First-principles data

Li2CeCl6 in P-31m by HSE06 -> computed smallest valence-to-conduction band separation at the same k-point 3.22 eV
BaYbP2O6 in P312, U: 5, valence: 2 by r2SCAN+U, with Yb²⁺ and U = 5 eV -> position of the highest occupied 4f level (r2SCAN+U) 2.9 eV
B2 HfCo by r2SCAN -> largest atom-resolved magnetic moment 1.44 μB, saturation magnetization 0.35 T, magnitude of the spin polarization at the Fermi level 63 %, magnetic energy difference ΔE = E_other − EFM (lowest-energy other order) 34 meV per magnetic atom
Ba3NiO4 in I4/mmm by r2SCAN+U (remark: the magnetic order is undecided) -> largest atom-resolved magnetic moment 1.66 μB, saturation magnetization 0.15 T, magnetic energy difference ΔE = E_other − EFM (lowest-energy other order) 0.0 meV per magnetic atom